monoclinic Pb3SnSe2Te2 [Cm, monoclinic] by PET-OMat-S (machine-learned potential) → bulk elastic modulus 34 GPa
triclinic Hf5ZrC3O2 [P1, triclinic] by DFT-PBEsol → bulk elastic modulus 209 GPa
orthorhombic V2Ga3Si [Fdd2, orthorhombic] by MACE-MPA-0 (machine-learned potential) → bulk elastic modulus 74 GPa
MnCo3 [P-6m2] by DFT-PBEsol (remark: doubtful) → bulk elastic modulus 241 GPa